Simulation summary

With r²SCAN shifted to the HSE06 gap, we obtain for InScAg₂S₄ (I4̄, tetragonal) a computed absorption onset energy minus bandgap of 0.13 eV, a photon energy at which the direct absorption coefficient reaches 10 μm⁻¹ of 3.25 eV, a direct contribution to the absorption coefficient at 589 nm of 0.00 per μm and a theoretical maximum power conversion efficiency of a 0.5 μm thick solar cell from direct absorption of 7.5 %.

Calculations on Rb3ScU2Se6 (C2/m) with DFT-HSE06 yield a computed bandgap energy of 0.90 eV.

Calculations on Pd7CuAg4 (P-3m1) with DFT-r2SCAN yield a real part of the relative permittivity at 633 nm of -9.1 and an absorptive part ε2 of the complex permittivity for 633 nm light of 16.

With DFT-r2SCAN, we obtain for Zn₃Au₆Ag (P2₁/m, monoclinic) a formation energy of -0.16 eV per atom.

With r²SCAN+rVV10, we obtain for SnI2 (P63mc) a me* of 0.37 m_e.

With DFT-r2SCAN, we obtain for La₁₀Ge₄N₃ (I4/mmm, tetragonal) a product of resistivity and electron mean free path along the least favourable axis of 43.4 ×10⁻¹⁶ Ω m².

Calculations on α-ferrous sulfate with r²SCAN+U yield a mean Bader basin volume V_Bader of Fe of 9.7 Å³, a mean Bader basin volume V_Bader of S of 3.5 Å³ and a mean Bader basin volume V_Bader of O of 14.1 Å³.

With DFT-r2SCAN, we obtain for ScSmSe₃ (Cmcm, orthorhombic) (remark: 4f levels left out) a distance to the convex hull of 0.0 meV atom⁻¹ and a ρ_calc of 5.93 g/cm³.

With r²SCAN+rVV10 shifted to the HSE06 gap, we obtain for In₂PbCl₄ (Pbam, orthorhombic) a photon energy at which the direct absorption coefficient reaches 1 μm⁻¹ of 2.94 eV, a computed absorption onset energy minus bandgap of 0.04 eV, a photon energy at which the direct absorption coefficient reaches 10 μm⁻¹ of 3.50 eV, a direct contribution to the absorption coefficient at 589 nm of 0.00 per μm and a theoretical maximum power conversion efficiency of a 0.5 μm thick solar cell from direct absorption of 5.1 %.

With r²SCAN+U, we obtain for PtCu₂Ho₂Ba₃O₁₀ (C2/m, monoclinic) a formation energy of -2.51 eV per atom.

With DFT-r2SCAN, we obtain for BiAuOTe (P4/nmm) an abs(CQ) for O of 0.986 MHz, a highest O NQR frequency of 0.296 MHz, a zz component of the Te electric-field-gradient tensor in its principal axis system of 33.0 ×10²¹ V/m² and a Te quadrupolar asymmetry parameter ηQ of 0.00.

With DFT-r2SCAN, we obtain for Ir₄FeY₂B₄ (Fmmm, orthorhombic) a Bader partial charge averaged over Y sites of 1.80 e, a Bader partial charge averaged over Fe sites of -0.03 e, a Bader partial charge averaged over Ir sites of -0.79 e and a Bader partial charge averaged over B sites of -0.10 e.

With r²SCAN+rVV10, we obtain for PdRb₂Br₂Cl₂ (Pmm2, orthorhombic) a volume of 33.5 Å^3/atom.

Calculations on LaGd2Mg3Ir3 (Amm2) with DFT-r2SCAN yield a formation energy of -0.66 eV per atom.

Calculations on RbKPoSe4 (Cm) with r²SCAN+rVV10 yield a dNN(Se–Se) of 2.39 angstrom, a shortest Po–Se distance of 2.89 angstrom, a shortest K–Se distance of 3.42 angstrom and a shortest Rb–Se distance of 3.43 angstrom.

Calculations on NH₄AlI₄ (I4₁/a, tetragonal) with r²SCAN+rVV10 yield a number of 5p electrons per iodine atom in filled states of 5.4 and an I 5p-band center vs. VBM (occupied states) of -1.37 eV.

Calculations on La2Zn (Pnma) with DFT-r2SCAN yield a D(EF) of 0.65 per eV per atom.

Calculations on Zn₂Cd₂KAs₂P (R3̄m, rhombohedral) with DFT-r2SCAN yield an electron DOS mass mde of 0.088 m_e, an effective density of states at the conduction band edge at 300 K of 6.6e+17 cm^-3, an energy separation between the two lowest conduction bands of 0.49 eV, an effective mass (holes) of 0.54 m_e, a density of states effective mass of holes of 1.2 m_e and a 300 K effective density of valence-band states NV of 3.1e+19 cm^-3.

Calculations on In₃Au₄MgSr₂ (P4̄m2, tetragonal) with DFT-r2SCAN yield a number of 5d electrons per gold atom in filled states of 9.7, an occupied Au 5d band center relative to the Fermi level of -4.82 eV, a number of 5s electrons per indium atom in filled states of 1.5, an occupied In 5s band center relative to the Fermi level of -5.62 eV, a number of 5p electrons per indium atom in filled states of 2.7 and an occupied In 5p band center relative to the Fermi level of -2.65 eV.

With DFT-r2SCAN, we obtain for InPdRu₂Sc₄ (R3̄m, rhombohedral) a color coordinate L* of 72, a colour parameter a* of -2, a b* of 3 and a CIELAB chroma of 3.

Calculations on MnSi (P21/c) with DFT-r2SCAN yield a formation energy of -0.24 eV per atom. When MnSi (P213) is measured, the formation enthalpy is -60 kJ/mol, or -0.311 eV/atom.

Calculations on Al₃Ga₂Sr (C2/m, monoclinic) with DFT-r2SCAN yield a C11 of 116 GPa, a C12 of 33.0 GPa, a C13 of 29.8 GPa, a C22 of 105 GPa, a C23 of 33.5 GPa and a C33 of 118 GPa.

With DFT-r2SCAN, we obtain for RuPaAsH (P4/nmm, tetragonal) a Pa-6d N(EF) per eV per Pa atom of 0.43, a Pa-5f N(EF) per eV per Pa atom of 1.39, a Ru-4d N(EF) per eV per Ru atom of 0.47, an As-4s N(EF) per eV per As atom of 0.012, an As-4p N(EF) per eV per As atom of 0.13 and a H-1s N(EF) per eV per H atom of 0.007.

Calculations on BaLiB₉O₁₅ (R3c, rhombohedral) with DFT-r2SCAN yield a mean Bader basin volume V_Bader of Li of 3.5 Å³, a mean Bader basin volume V_Bader of Ba of 25.2 Å³, a mean Bader basin volume V_Bader of B of 1.5 Å³ and a mean Bader basin volume V_Bader of O of 16.5 Å³.